Computed values

SnF2Br2 (space group Cmmm, No. 65), -2.4% biaxial strain in the (010) plane / DFT (LDA) (remark: doubtful) / hole effective mass (harmonic mean over directions): 1.614 m0
Sr2HfTiO6 (space group P4/mmm, No. 123), -0.5% biaxial strain in the (100) plane / DFT-PBEsol (remark: doubtful) / hole effective mass (harmonic mean over directions): 1.194 m0
CuAu-ordered AlInAs2 (space group P-4m2), -0.8% uniaxial strain along [110] / GLLB-SC / hole effective mass (harmonic mean over directions): 0.173 m0
MgHgZnTe3 (space group Imm2, No. 44), +2% uniaxial strain along [010] / PBEsol+U / hole effective mass (harmonic mean over directions): 0.165 m0
LiHTa2O6 (space group R3) / DFT-PBE / hole effective mass (harmonic mean over directions): 1.894 m0
Cd4Mg2S5Te (space group P3m1, No. 156) / DFT-PBE / hole effective mass (harmonic mean over directions): 0.435 m0 / shear modulus (VRH average): 16.87 GPa / E_Hill: 45.42 GPa / C11: 76.96 GPa / C12: 37.24 GPa
CdAlS2Cl (space group P2/m), at 3 GPa / DFT-r2SCAN / hole effective mass (harmonic mean over directions): 0.884 m0
GaAlB2N4 (space group P3m1, No. 156) / DFT (LDA) / hole effective mass (harmonic mean over directions): 0.839 m0
Ag2Ta4O11 (space group R-3c, No. 167) / DFT-PBEsol / hole effective mass (harmonic mean over directions): 1.918 m0
YScAlN3 (space group Imm2, No. 44), +1.2% uniaxial strain along [001] / DFT (LDA) / hole effective mass (harmonic mean over directions): 0.391 m0 / total energy per atom referenced to zero strain: 1.863 meV atom⁻¹ / applied uniaxial stress (σ > 0 for tension): 4.498 GPa
WMoS2Se2 (space group P3m1, No. 156), -1% uniaxial strain along [11-20] / DFT (LDA) / hole effective mass (harmonic mean over directions): 0.781 m0 / total energy per atom referenced to zero strain: 1.225 meV atom⁻¹ / applied uniaxial stress (σ > 0 for tension): -2.202 GPa
HfTiS4 (space group P-4m2, No. 115) / DFT-PBEsol (remark: doubtful: the gap is so narrow that the bands may be inverted) / hole effective mass (harmonic mean over directions): 0.233 m0